According to r2SCAN+rVV10, one Bi atom on suspended graphene with a V2 defect whose 4 dangling-bond atoms are exchanged alternately for N and O (remark: this method missed its lab check; may not be converged; the highest hop lies on one face, not in the crossing) has a saddle-point energy for passing through, measured from the free-atom limit of 1.22 eV, an E_f of the penetration transition state (μ_Bi = bulk Bi) of 3.77 eV and a transition-state energy for passing through the sheet, relative to an adatom on the pristine sheet of 1.40 eV.
At the r2SCAN with a full core hole level, an O atom (neighbours Ga at 1.80 Å (which has 4 O), Zn at 1.87 Å (4 O), Zn at 1.97 Å (4 O)) in amorphous InGaZnO4 of low density (5.53 g/cm³) (defect-free, quenched sample 1, 1 eV broadening, energy scale calibrated to ZnO's measured peak) (remark: such values missed their lab check; a learned potential made the glass) shows an oxygen K-edge photoabsorption onset (defined by σ reaching 0.25 Mb) of 532.15 eV, an O K-edge XAS intensity-weighted average energy (IWAE, 528–548 eV) of 538.90 eV, an energy of the 1st of 2 peaks in the oxygen K-edge X-ray absorption spectrum of 535.8 eV and an absorption peak position E_peak at the O K edge (peak 2 of 2) of 542.2 eV.
According to HSE06 on r2SCAN+rVV10 geometries, anatase TiO2 with 1 Al for Ti and 1 P for Ti in 8 formula units (lowest arrangement found, stress-free, space group P1) (remark: not checked against measurements) has a calculated energy band gap of 3.62 eV.
At the ωB97M-V//PBE0-D3(BJ) level, the gas-phase reaction GeMe3(StBu) → GeMe3 + StBu (remark: not checked against measurements) shows a bond-breaking enthalpy at 298 K of 328.0 kJ/mol, a Gibbs free energy change of the reaction at 298 K and 1 bar of 274 kJ/mol, a Gibbs free energy change of the reaction at 500 K and 1 bar of 235 kJ/mol and a Gibbs free energy change of the reaction at 700 K and 1 bar of 197 kJ/mol.
At the HSE06-D3(BJ)//r2SCAN+rVV10 level, the etch step (*O)SiF3 + HCOOH(g) → *OH + SiF3(OCHO)(g) (HCOOH breaking the last Si-O back bond; once the site has reacted with 2 HF) on a-SiO₂ surface with OH coverage of 4.1 nm⁻² (reaction site: Si, initial bonds to F: 1.56, 1.57 and 1.57 Å, to O: 1.60 Å, bond broken: 1.60 Å, cell area: 1.45 nm²) (remark: r2SCAN+rVV10 missed its lab check on barriers; a better way to the gas may need less; a higher saddle may lie on the way; one patch of a glass that a learned potential made; one site of one small amorphous model; the saddle covers only a later part of the step; the surface is metastable, as it has a lower form) shows a ΔE_overall (maximum of later-state minus earlier-state energy, incl. desorption) of 1.22 eV.
At the LAK on r2SCAN geometries level, an O atom (neighbours Ga at 1.82 Å (which has 4 O), Zn at 1.88 Å (4 O), Zn at 1.93 Å (4 O); 2.53 Å from the defect) at an O vacancy holding two H (charge +1; as two H on metals; the missing O was bonded to 2 Ga and 1 Zn; nearest metals Ga at 2.0 Å, Zn at 2.0 Å, Ga at 2.4 Å, Zn at 3.1 Å and Ga at 3.2 Å) in amorphous Ga-Zn oxide (Ga:Zn = 1:1) (remark: a learned potential made the glass; the structure isn't a minimum in HSE06; this form is never the stable one in HSE06) shows a Ns↑ − Ns↓ in the atom's PAW sphere of 0.003 electrons and a p-orbital spin population in the atom's PAW sphere of 0.068 electrons.
According to RPBE-D3//r2SCAN+rVV10, WCl₅ adsorbed on the amorphous Al₂O₃ surface carrying 7.2 OH per square nanometre (molecularly adsorbed at 0.90 per nm²) (remark: not checked against measurements; one small patch, and a learned potential made the glass; the surface is metastable, as it has a lower form) has an adsorption energy, negative when adsorption is favourable of -1.96 eV.
According to harmonic transition-state theory on rev-vdW-DF2, the elementary step NH₃* + F* → NH₂* + HF* on Ru(0001) (remark: this method missed its lab check on barriers; a lower minimum lies just before the saddle) has a log10 of the forward rate constant in s⁻¹ at 200 °C, per site at unit coverages of 4.4, a log10 of the forward rate constant in s⁻¹ at 300 °C, per site at unit coverages of 5.7 and a log10 of the forward rate constant in s⁻¹ at 400 °C, per site at unit coverages of 6.7.
According to RPBE//rev-vdW-DF2, Rh(CO)(ads) → Rh(ads) + CO(ads) on Rh(211) (remark: this method puts whole depositions too far uphill) has a reaction energy with each species adsorbed separately of -0.05 eV.
At the HISS level, a Si₂Ge-back-bonded Ge dangling bond near the interface of SiO₂ with strain-free Si₀.₇₅Ge₀.₂₅(001) (0.9 Å from interface 1 on the Si₀.₇₅Ge₀.₂₅ side) (remark: one site in one model; one charge is only metastable; the same calculation in HSE06 failed its lab check on Si and SiC) shows a +1/0 trap level above the Si₀.₇₅Ge₀.₂₅ valence band edge of -0.17 eV.
At the GGA-PBEsol level, Al on Ni's site in Ni2Si (space group Pnma) (the 4c Ni site whose nearest neighbor is Si at 2.32 Å) (remark: not checked against measurements) shows an E_f − E_f,min for Al sites, Ni-rich limit bounded by zero native defect formation energy of 2.45 eV, an E_f − E_f,min for Al sites, Si-rich limit bounded by zero native defect formation energy of 0.00 eV and a relative formation energy of Al (most stable site = 0) at chemical potentials midway between the two limits of 0.82 eV.
According to transition-state theory on rev-vdW-DF2//r2SCAN+rVV10, the reaction Ru(chd)(CO)3 → C9H7O3Ru* + H* (by C-H scission, on the surface's metal atoms; Ru(chd)(CO)3 = tricarbonyl(1,3-cyclohexadiene)ruthenium) at a full inhibitor layer of butylphosphonic acid (bound by BuPO3H2 → PC4H10O3* + ½ H2; 5.6 per nm²) on bare TiN(100) (1.78 nm² cell, gas at 10 Pa) (remark: not checked against measurements; a surface atom is drawn up, over an unknown barrier; from a constrained structure, not a true saddle; its electronic state is in doubt; with estimated vibrations) has a log10 of the rate constant from the adsorbed state in s⁻¹ at 250 °C of -82.0.
According to r2SCAN on r2SCAN+rVV10 geometries, a vacuum-separated Hf₀.₅Zr₀.₅O₂ (001) slab containing 6 cation layers and constructed from the monoclinic structure (space group P21/c) (alternating planes of hafnium and zirconium, uptake of 1 NH₃ per 27 Å² cell on each face) (remark: not checked against measurements; sensitive to the arrangement of H) has an abs. face-to-face vacuum-level offset of 0.15 eV.
According to r2SCAN+rVV10, the reaction N-H* + HfCp(NMe2)3 → N-Hf(C5H5)(NMe2)2* + HNMe2 (HfCp(NMe2)3 = (cyclopentadienyl)tris(dimethylamido)hafnium) at a full inhibitor layer of acetylacetone (enol) (bound by Hacac + NH2* → C5H7O2* + NH3; 3.4 per nm²), less one molecule per cell, on amorphous Si₃N₄ surface with 4.3 NH₂ nm⁻² and 4.3 NH nm⁻² (supercell area of 1.16 nm²) (remark: not checked against measurements; from a constrained structure, not a true saddle; its edge-sharing tetrahedra may be unusually reactive; one patch of a glass that a learned potential made; the slab has a lower form) has a ΔETS (vs. separated reactants) of 1.32 eV, an activation barrier relative to the adsorbed state of 2.23 eV and a shift of the transition-state energy by the inhibitor, inhibited less uninhibited surface, each at its best site of 1.80 eV.
According to HISS, ordinary oxygen site in the vicinity of the interface of amorphous HfO₂ on amorphous InGaZnO₄ (4.0 Å into the amorphous InGaZnO4 from interface 1, total charge +1, reaction: O-H → H on another O, sought towards the channel's middle) (remark: one path at one site in one model; an end point may not be fully relaxed; may include a change elsewhere in the stack; the path dips below its start; the reactants have a lower arrangement; the start differs between HSE06 and r2SCAN; not checked against measurements) has a barrier for the forward reaction of 0.20 eV and a reaction energy, ΔE of -0.14 eV.
According to HSE06 on r2SCAN geometries, an O atom (neighbours Zn at 1.90 Å (which has 4 O), Zn at 1.94 Å (5 O), Zn at 1.97 Å (4 O); 2.48 Å from the defect) at interstitial H (charge 0; as H on metal; nearest metals Zn at 1.7 Å, Zn at 1.8 Å, Zn at 2.4 Å, Zn at 2.7 Å and Zn at 3.4 Å) in amorphous GaZnO_x (Ga/Zn = 1/5) (remark: a learned potential made the glass; the structure isn't a minimum in HSE06; this form is never the stable one in HSE06) has a Ns↑ − Ns↓ in the atom's PAW sphere of 0.004 electrons and a p-orbital spin population in the atom's PAW sphere of 0.156 electrons.